First-principles data

Task: estimate the PET-OMat-S (machine-learned potential) result for a (10-10)-oriented surface of tungsten mononitride (P6₃mc, No. 186) (7.5 Å thick layer) (remark: doubtful: the cells may differ in a second way, such as a distortion that only some of them made, so their differences needn't come from the stated change).
Answer: surface energy 1.19 J/m²

Task: estimate the GGA-PBE result for the (100) surface of TaNbCTe (Imm2) (9.6 Å film).
Answer: surface energy 0.77 J/m²

Task: estimate the GGA-PBE result for a (010)-oriented surface of Ga₂AlNP₂ (Cm, No. 8) (3.7 Å thick layer).
Answer: surface energy 0.54 J/m²

Q: What does DFT-LDA give for the (11-20) surface of GaAlN2 (P3m1) (4.8 Å film) (remark: doubtful: it includes the strain energy of another functional's geometry)?
A: The surface energy is 2.32 J/m².

Q: What does BLYP+D3(BJ) give for a (110)-oriented surface of rocksalt barium sulfide (Fm-3m, No. 225) (6.8 Å thick layer) (remark: doubtful: it includes the strain energy of another functional's geometry)?
A: The surface energy is 1.10 J/m².

Task: estimate the DFT-LDA result for a (010)-oriented surface of TaW (Cmme, No. 67) (9.2 Å thick layer) (remark: doubtful: it includes the strain energy of another functional's geometry).
Answer: surface energy 3.12 J/m²

Task: estimate the GGA-PBE result for a (100)-oriented surface of Hf₃Ge₂ (P4/mbm, No. 127) (3.6 Å thick layer).
Answer: surface energy 2.13 J/m²

Task: estimate the r²SCAN result for the (11-20) surface of ZrWN2 (P-6m2) (3.6 Å film) (remark: doubtful: it includes the strain energy of another functional's geometry).
Answer: surface energy 1.38 J/m²

Q: What does r²SCAN+D3(BJ) give for a (010)-oriented surface of HfTaNbC₃ (Imm2, No. 44) (9.0 Å thick layer)?
A: The surface energy is 2.01 J/m².

Q: What does GGA-PBE give for a (010)-oriented surface of TaVH (Fdd2, No. 43) (6.8 Å thick layer)?
A: The surface energy is 1.94 J/m².

Q: What does DFT-LDA give for a (010)-oriented surface of Ge₅STe₄ (Cm, No. 8) (4.2 Å thick layer) (remark: doubtful: it includes the strain energy of another functional's geometry)?
A: The surface energy is 0.37 J/m².

Q: What does EAM (force field) give for the (101) surface of Ta2Co (I4/mcm) (3.8 Å film)?
A: The surface energy is 2.29 J/m².

Task: estimate the GGA-PBE result for a (100)-oriented surface of GaAl₄As₅ (Imm2, No. 44) (8.0 Å thick layer) (remark: doubtful: it includes the strain energy of another functional's geometry).
Answer: surface energy 0.73 J/m²

Q: What does GGA-PBE give for the (010) surface of α-ZrSi (Pnma) (3.8 Å film)?
A: The surface energy is 1.87 J/m².

Task: estimate the PET-MAD-S 1.6 (machine-learned potential) result for a (11-20)-oriented surface of NbWCN (P3m1, No. 156) (4.4 Å thick layer).
Answer: surface energy 3.34 J/m²

Task: estimate the DFT-LDA result for the (001) surface of W2Ag (Fmmm) (6.9 Å film).
Answer: surface energy 4.12 J/m²

Q: What does PW91 give for a (11-20)-oriented surface of Si₂CGe (P3m1, No. 156) (6.9 Å thick layer) (remark: doubtful: it includes the strain energy of another functional's geometry)?
A: The surface energy is 0.30 J/m².

Task: estimate the r²SCAN result for a (0001)-oriented surface of Ni₂Ga₃ (P-3m1, No. 164) (14.8 Å thick layer) (remark: doubtful: it includes the strain energy of another functional's geometry).
Answer: surface energy 1.63 J/m²

Q: What does MACE-MPA-0 (machine-learned potential) give for a (010)-oriented surface of H-lanthanum borate (5.1 Å thick layer)?
A: The surface energy is 1.08 J/m².

Task: estimate the PET-OMAD-S (machine-learned potential) result for a (110)-oriented surface of YInN₂ (P4/mmm, No. 123) (7.1 Å thick layer).
Answer: surface energy 0.96 J/m²

Q: What does PET-OMat-S (machine-learned potential) give for a (110)-oriented surface of zincblende aluminum antimonide (8.7 Å thick layer)?
A: The surface energy is 0.54 J/m².

Q: What does DFT-LDA give for a (001)-oriented surface of CoAl₆ (Immm, No. 71) (9.8 Å thick layer) (remark: doubtful: it includes the strain energy of another functional's geometry)?
A: The surface energy is 1.08 J/m².

Task: estimate the SevenNet-0 (machine-learned potential) result for a (11-20)-oriented surface of molybdenum phosphide (P-6m2, No. 187) (6.5 Å thick layer).
Answer: surface energy 1.52 J/m²

Q: What does GGA-PBE give for the (100) surface of SrCaH4 (Pmn21) (5.6 Å film)?
A: The surface energy is 0.57 J/m².